{"compound": "reaction hfac* → CHC(CF3)O* + CF3CO* on Ir(211)", "system": "hfac: hexafluoroacetylacetonate", "method": "rev-vdW-DF2", "remark": "this method missed its lab check", "barrier height from the adsorbed reactant to the transition state [eV]": 0.61}
{"compound": "the reaction WH2(cyclo[CCHCHCHCH])(Cp)* → WH2(Cp)* + cyclo[CCHCHCHCH]* on W(110)", "method": "optB88-vdW//rev-vdW-DF2", "remark": "the same calculation in rev-vdW-DF2 missed its lab check", "barrier height from the adsorbed reactant to the transition state [eV]": 1.13}
{"compound": "SiH2N(CH3)2(ads) → SiHN(CH3)2(ads) + H(ads) on Si-terminated PtSi(011) (axes b < a < c)", "method": "optB88-vdW//rev-vdW-DF2", "remark": "the same calculation in rev-vdW-DF2 missed its lab check", "barrier height from the adsorbed reactant to the transition state [eV]": 1.02}
{"compound": "the reaction CHNH* → CNH* + H* on Ru(10-15)", "method": "optB88-vdW//rev-vdW-DF2", "remark": "the same calculation in rev-vdW-DF2 missed its lab check", "barrier height from the adsorbed reactant to the transition state [eV]": 0.16}
{"compound": "reaction Sc(MeCp)2* → Sc(cyclo[C(CH2)CHCHCHCH])(MeCp)* + H* on Sc/Si-terminated ScSi(010) (axes c < a < b)", "method": "rev-vdW-DF2", "remark": "this method missed its lab check; the barrier may be too low, as DFT didn't follow the whole path", "barrier height from the adsorbed reactant to the transition state [eV]": 1.14}
{"compound": "the reaction CH2NH* → CHNH* + H* on Si-terminated tetragonal MoSi2(112)", "method": "RPBE//rev-vdW-DF2", "barrier height from the adsorbed reactant to the transition state [eV]": 1.10, "transition-state energy relative to the gas-phase reactant [eV]": -0.02}
{"compound": "elementary step Al(CH3CH(CH2)CH3)3I* → Al(CH3CH(CH2)CH3)3* + I* on the Al termination of θ-CuAl2(001)", "method": "rev-vdW-DF2", "remark": "this method missed its lab check", "barrier height from the adsorbed reactant to the transition state [eV]": 0.44}
{"compound": "reaction Mo(CH2CHCH2)Cp(CO)2* → Mo(CH2CHCH)Cp(CO)2* + H* on Mo(110) precovered with 4.6 H per nm²", "system": "1.75 nm² of surface per periodic cell", "method": "optB88-vdW//rev-vdW-DF2", "remark": "the same calculation in rev-vdW-DF2 missed its lab check on clean surfaces' barriers; a bond is so stretched that an adsorbate may be little more than its pieces; an adsorbed state may be short-lived", "barrier height from the adsorbed reactant to the transition state [eV]": 0.61}
{"compound": "Mo(NH)Cl* → MoNCl* + H* on the Mo/N-terminated β-Mo2N(001) surface", "method": "r2SCAN+rVV10//rev-vdW-DF2", "remark": "the same calculation in rev-vdW-DF2 missed its lab check", "barrier height from the adsorbed reactant to the transition state [eV]": 1.11}
{"compound": "cleavage of HCl* to Cl* + H* on Rh(111) with a preadsorbed N adlayer of areal density 6.0 nm⁻²", "system": "1.01 nm² of surface per periodic cell", "method": "r2SCAN+rVV10//rev-vdW-DF2", "remark": "the same calculation in rev-vdW-DF2 missed its lab check on clean surfaces' barriers; the layer has a lower arrangement that the search missed; the layer rearranges into a lower form than its reference; the slab's lower magnetic state isn't used", "barrier height from the adsorbed reactant to the transition state [eV]": 0.08}
{"compound": "the reaction Ni(CH2CHCH2)* → Ni(CH2CHCH)* + H* on Al/Ni-terminated NiAl(110)", "method": "r2SCAN+rVV10//rev-vdW-DF2", "remark": "the same calculation in rev-vdW-DF2 missed its lab check", "barrier height from the adsorbed reactant to the transition state [eV]": 1.19}
{"compound": "surface reaction Ti(NH2)Cl4_ads → Ti(NH2)Cl3_ads + Cl_ads on TiN(100), N/Ti termination", "method": "rev-vdW-DF2", "remark": "this method missed its lab check", "barrier height from the adsorbed reactant to the transition state [eV]": 0.71}